First-principles data

Calculations on calcite (CaCO3) with r2SCAN yield a ρ_calc of 2.71 g/cm3, an energy relative to competing phases of -223 meV/atom and an atomisation energy per atom of 6.08 eV per atom. As measured, CaCO3 (R-3c) has a density of 2.7102 g/cm³ (293 K, given as specific gravity) and a cohesive energy of 5.916 eV per atom.
With r2SCAN, we obtain for CaPbTi2O6 (Amm2, orthorhombic) a formation energy from the elements of -3.0 eV per atom.
Calculations on Hf3In4 (P4/mbm, tetragonal) with PBEsol yield a volume per atom of 23 Å3/atom.
Calculations on Mo13Cr3 (Amm2, orthorhombic) with r2SCAN yield a volume per atom of 15 Å3/atom.
With r2SCAN, we obtain for Ag16Cu8PtP7Se32 (P1, triclinic) a formation energy from the elements of -0.2 eV per atom.
Calculations on In as a dilute alloying solute in Y2Ge5 (Pmmn, orthorhombic) with r2SCAN yield a ΔH_sol(In) of 0.11 eV, an In solution enthalpy at saturation of 0.11 eV and a V(cell with one In solute) − V(pristine cell) of 8.3 Å^3.
Calculations on AgIn2AsSe2 (I-4m2, tetragonal) with r2SCAN yield a ρ_calc of 5.59 g/cm3, an energy relative to competing phases of 10 meV/atom and an atomisation energy per atom of 3.08 eV per atom.
Calculations on CuGeAsS (R3m, rhombohedral) with the study of doping limits (r²SCAN+rVV10, against HSE06's band edges) yield an n-type doping limit below the CBM of -0.40 eV and a p-type Fermi-level pinning energy above the valence-band maximum of -0.79 eV.
Calculations on Ho3SnSe2 (P-3m1) with r²SCAN+rVV10 yield a ρ_calc of 8.50 g/cm3, an energy relative to competing phases of 65 meV/atom and a DOS(EF) of 0.35 per eV per atom.
Calculations on Ti8MnCu3 (P4/mmm) with r2SCAN yield a shear modulus G of 57 GPa and an elastic modulus of 148 GPa.
Calculations on a (103)-oriented surface of FeCuAl (P4/nmm, tetragonal) with r2SCAN yield a work function φ of 4.8 eV.
Calculations on NiZn15Sn16Sb16As16 (P1, triclinic) with r²SCAN+rVV10 yield a bulk modulus K of 57 GPa.
With the study of doping limits (r²SCAN+rVV10, against HSE06's band edges), we obtain for Mg2CdSeS2 (Cmc21, orthorhombic) an n-type doping limit below the CBM of -0.17 eV, a p-type Fermi-level pinning energy above the valence-band maximum of 0.22 eV and a lesser of the p-type doping limit above EV and the n-type doping limit below EC of -0.17 eV.
With r²SCAN+D4, we obtain for VTe2I2 (C2/m) a site magnetic moment (max.) of 1.75 μB, a magnetisation μ0M of 0.00 T and an E(lowest non-FM order) − E(FM) of -13 meV per magnetic atom.
With r²SCAN with spin-orbit coupling, we obtain for AgCuInGaTe4 (I-4, tetragonal) an E_inv (r2SCAN, negative for inverted bands) of 0.42 eV.
Calculations on a (11-28)-oriented surface of 4H-SnS2 with r²SCAN+rVV10 yield a specific surface energy of 0.5 J/m².